crystal & case & method & remark & result \\
\hline
low-density a-InGaZnO$_4$ model with ρ = 5.24 g·cm⁻³ & In atom (neighbours O at 2.10, 2.10, 2.11, 2.18 and 2.19 Å; nearest metal Zn at 2.96 Å), quenched, defect-free, sample ID 8 & r2SCAN & not checked against measurements; a learned potential made the glass & initial-state In 1s binding energy relative to the average for indium in the defect-free film -0.35 eV \\
amorphous In-Ga-Zn oxide (In:Ga:Zn = 10:1:1) & In atom (bonded to 5 O; 2.34 Å from the defect) at an O vacancy (charge +2; the missing O was bonded to 3 In; nearest metals In at 2.3 Å, In at 2.3 Å, In at 2.5 Å, In at 3.1 Å and In at 3.2 Å) & r2SCAN & not checked against measurements; a learned potential made the glass; without the cell's charged background, about 0.2 eV higher per unit of positive charge; with the core hole its sign may differ & initial-state In 1s binding energy relative to the average for indium in the defect-free film -0.07 eV; initial-state In 1s core-level binding energy shift relative to the same atom in the defect-free structure -0.11 eV \\
amorphous In-Ga-Zn oxide (In:Ga:Zn = 2:1:1) & In atom (bonded to 5 O; to 6 O without the defect; 2.47 Å from the defect) at an O vacancy (charge +2; the missing O was bonded to 2 In and 2 Zn; nearest metals Zn at 2.2 Å, Zn at 2.4 Å, In at 2.5 Å, In at 2.7 Å and Ga at 2.9 Å) & r2SCAN & not checked against measurements; a learned potential made the glass; includes a lasting rearrangement of the glass; without the cell's charged background, about 0.2 eV higher per unit of positive charge; with the core hole its sign may differ & initial-state In 1s binding energy relative to the average for indium in the defect-free film -0.10 eV; initial-state In 1s core-level binding energy shift relative to the same atom in the defect-free structure 0.49 eV \\
amorphous In-Zn oxide (In:Zn = 1:1) & In atom (bonded to 5 O; to 6 O without the defect; 2.57 Å from the defect) at an O vacancy (charge +2; the missing O was bonded to 1 In and 3 Zn; nearest metals Zn at 2.0 Å, Zn at 2.2 Å, Zn at 2.5 Å, In at 2.6 Å and Zn at 3.4 Å) & r2SCAN & not checked against measurements; a learned potential made the glass; without the cell's charged background, about 0.2 eV higher per unit of positive charge; with the core hole its sign may differ & initial-state In 1s binding energy relative to the average for indium in the defect-free film 0.14 eV; initial-state In 1s core-level binding energy shift relative to the same atom in the defect-free structure -0.11 eV \\
amorphous multicomponent oxide with In, Ga and Zn cations in a mole ratio of 1:1:2 & In atom (with a share of the trapped electrons; neighbours O at 2.19, 2.22, 2.23 and 2.42 Å; nearest metal Zn at 2.85 Å; 3.47 Å from the defect) at an O vacancy holding one H (charge -1; as H on metal; the missing O was bonded to 1 In, 1 Ga and 2 Zn; nearest metals Zn at 2.0 Å, Ga at 2.0 Å, In at 2.1 Å, Zn at 2.3 Å and Zn at 3.4 Å) & r2SCAN & not checked against measurements; a learned potential made the glass; it may ionize in a larger cell; metals trap two of the electrons, and in HSE06 such forms are almost never as stable as charge +1; without the cell's charged background, about 0.2 eV higher per unit of positive charge; with the core hole its sign may differ & initial-state In 1s binding energy relative to the average for indium in the defect-free film 0.05 eV; initial-state In 1s core-level binding energy shift relative to the same atom in the defect-free structure 0.16 eV \\
amorphous In-Ga mixed oxide with a molar In-to-Ga ratio of 1:1 & In atom (bonded to 6 O; 2.86 Å from the defect) at interstitial H (charge -1; as H on metal; nearest metals Ga at 1.7 Å, Ga at 2.2 Å, In at 2.3 Å, In at 2.9 Å and Ga at 3.1 Å) & r2SCAN & not checked against measurements; a learned potential made the glass; usually not the lowest form at this charge; includes a lasting rearrangement of the glass; without the cell's charged background, about 0.2 eV higher per unit of positive charge; with the core hole its sign may differ & initial-state In 1s binding energy relative to the average for indium in the defect-free film -0.32 eV; initial-state In 1s core-level binding energy shift relative to the same atom in the defect-free structure -0.41 eV \\
amorphous multicomponent oxide with In, Ga and Zn cations in a mole ratio of 4:1:1 & In atom (bonded to 5 O; 3.19 Å from the defect) at an O vacancy (charge 0; the missing O was bonded to 2 In and 1 Ga; nearest metals In at 1.6 Å, In at 1.8 Å, Ga at 2.8 Å, In at 3.2 Å and In at 3.9 Å) & r2SCAN & not checked against measurements; a learned potential made the glass; includes a lasting rearrangement of the glass; with the core hole its sign may differ & initial-state In 1s binding energy relative to the average for indium in the defect-free film -0.04 eV; initial-state In 1s core-level binding energy shift relative to the same atom in the defect-free structure 0.10 eV \\